With r²SCAN, we obtain for the point defect Si_Al (next to 6 Al and 6 Nb) in AlNbTiC in P-6m2, #187 (1 of 8 replaced) a substitution energy E_sub of 0.15 eV.
With r²SCAN, we obtain for the point defect I_Te (site 3 of 5) in Ge₂InSbTe₅ in P3m1, #156 (1 of 20 replaced) (remark: doubtful: it includes the strain energy of another functional's geometry) a substitution energy E_sub of 0.02 eV.
With PET-MAD-S 1.6 (machine-learned potential), we obtain for K substituting for Ba in BaAl4 in I4/mmm (1 in 5) a substitution energy E_sub of 1.62 eV.
Calculations on the point defect C_N (next to 4 In, 1 Sc and 1 Y) in InScYN₃ in I4mm, #107 (1 of 15 replaced) with GGA-PBEsol yield a substitution energy E_sub of 3.38 eV.
Calculations on the point defect In_Ge (site 1 of 2) in GeSi₂N₄ in Pm, #6 (1 of 4 replaced) with GGA-PBE (remark: doubtful) yield a substitution energy E_sub of 3.26 eV.
With GGA-PBE, we obtain for Y substituting for Zr in rock-salt ZrC in Fm-3m (1 in 16) (remark: doubtful: it includes the strain energy of another functional's geometry) a substitution energy E_sub of 1.75 eV.
With r²SCAN, we obtain for the point defect Cl_Te in Pb₃S₂Te in P-3m1, #164 (1 of 4 replaced) a substitution energy E_sub of -0.55 eV.
With DFT-LDA, we obtain for the point defect Sb_Pb in Nb₂PbSrO₆ in Fm-3m, #225 (1 of 4 replaced) (remark: doubtful: it includes the strain energy of another functional's geometry) a substitution energy E_sub of 2.33 eV.
With PBE+D2, we obtain for Sb substituting for Se (site 5 of 7) in Mo4SSe7 in Pm (1 in 14) (remark: doubtful: it includes the strain energy of another functional's geometry) a substitution energy E_sub of 1.90 eV.
Calculations on the point defect P_Se (next to 3 In) in GaInSe₂ in R3m, #160 (1 of 14 replaced) with PBE+D3(BJ) yield a substitution energy E_sub of 1.59 eV.
Calculations on the point defect Te_Se in Mg₄P₂Se in P4/mmm, #123 (1 of 4 replaced) with SevenNet-l3i5 (machine-learned potential) yield a substitution energy E_sub of 1.35 eV.
With r²SCAN, we obtain for the point defect Se_S (4-fold site) in Chevrel-phase lanthanum molybdenum sulfide (1 of 16 replaced) a substitution energy E_sub of 0.44 eV.